Calculated properties

## baddeleyite (zirconium oxide), complex of an Y-for-Zr substitution and a N-for-O substitution (YZr–NO), defect charge +3, O site with CN = 3, C1 point symmetry
HSE06 at r2SCAN's lattice results
average distance between the defect N atom and 2 neighboring O atoms: 1.343 Å

## rhombohedral perovskite lanthanum aluminum oxide, complex of an Al vacancy defect and a N-for-O substitution (VAl–NO), charge state +2, C1 symmetry
PBEsol at r2SCAN's lattice results
average distance between the defect N atom and 2 neighboring O atoms: 1.273 Å

## ordered Hf0.5Zr0.5O2 (space group Pc), complex of a N-for-O substitution and a Mg-for-Hf substitution (NO–MgHf), polar ortho. phase, Hf and Zr (001) planes stacked alternately, O site of coordination number 3, net charge +3, C1 defect symmetry
RPBE at r2SCAN's lattice results
average distance between the defect N atom and 2 neighboring O atoms: 1.280 Å

## zinc(II) oxide, complex of a Na-for-Zn substitution and a N-for-O substitution (NaZn–NO), charge state +4, C1 symmetry
RPBE at r2SCAN's lattice results
remark: further local modes may be missing
average distance between the defect N atom and 2 neighboring O atoms: 1.270 Å